DFT results

| Compound | Symmetry | Case | Functional | Mean specific surface energy [J m⁻²] | Average isotropic surface stress (positive = tensile) [N/m] |
|---|---|---|---|---|---|
| Tb₄Fe₃B₆ | C2/m, No. 12 | (001) face, Fe-terminated, with 2 Tb beneath and, on the other side, terminated by 2 Tb, with Fe beneath | r²SCAN | 1.10 | 0.7 |